{"compound": "Mo3B2", "space_group": "P4/mbm", "method": "anisotropic Eliashberg theory in r2SCAN", "anisotropic Eliashberg T_c (r2SCAN, with any spin-orbit correction) [K]": 6.8}
{"compound": "Ni₄LiSi", "space_group": "Cmmm, no. 65", "method": "anisotropic Eliashberg theory in r2SCAN", "anisotropic Eliashberg T_c (r2SCAN, with any spin-orbit correction) [K]": 0.0}
{"compound": "Rh₃YSi₂", "space_group": "Imma, no. 74", "method": "anisotropic Eliashberg theory in r2SCAN", "anisotropic Eliashberg T_c (r2SCAN, with any spin-orbit correction) [K]": 0.0}